DFT results

compound; system; method; remark; result
RuCl(CO)3* + AlH3Cl* -> RuHCl(CO)3* + AlH2Cl* on Al/Ru-terminated RuAl (110); -; optB88-vdW//rev-vdW-DF2; "the same calculation in rev-vdW-DF2 missed its lab check; further bonds break past the saddle"; activation barrier from the separately adsorbed reactants 0.54 eV
gas-phase ligand exchange Co(EtCp)2 + AlH3 → CoH(EtCp) + AlH2(EtCp); -; transition-state theory with Eckart tunneling on r2SCAN-D4//ωB97X-D3(BJ); "not checked against measurements; needs a change of spin, so may be far slower; another path, which needs no crossing of spins, may set the rate; overstated, as the saddle lies below the reactants"; "log10 of the rate constant in cm³ molecule⁻¹ s⁻¹ (100 °C, quartet path, high-pressure limit) -22.0; log10 of the rate constant in cm³ molecule⁻¹ s⁻¹ (200 °C, quartet path, high-pressure limit) -18.5; log10 of the rate constant in cm³ molecule⁻¹ s⁻¹ (300 °C, quartet path, high-pressure limit) -16.3; log10 of the rate constant in cm³ molecule⁻¹ s⁻¹ (400 °C, quartet path, high-pressure limit) -15.3"
non-crystalline In-Zn oxide of metal composition In:Zn = 2:1; "O atom (bonded to 2 In and 2 Zn; 3.91 Å from the defect) at interstitial H (charge -1; as a hydroxyl; nearest metals In at 2.2 Å, In at 2.5 Å, Zn at 2.5 Å, In at 2.9 Å and Zn at 3.2 Å)"; LAK on r2SCAN geometries; "such values missed their lab check; a learned potential made the glass; it may ionize in a larger cell; metals trap two of the electrons, and in HSE06 such forms are almost never as stable as charge +1"; quadrupole coupling C_Q of ¹⁷O -1.18 MHz
magnesium oxide (MgO); H in an interstitial position adjacent to Mg-site Ga, charge +1, spin 1/2, about C4v symmetry, nucleus: O with 1 Ga at 1.85 Å and 5 Mg at 2.11 to 2.17 Å, 3.55 Å from the atom with the most spin; r2SCAN on HSE06 geometries; "this charge is never the stable one; in a test radical the isotropic part was over 25% off the all-electron value"; "isotropic ¹⁷O hyperfine coupling a -6.42 MHz; axial ¹⁷O hyperfine coupling b (A∥ = a + 2b) -1.31 MHz"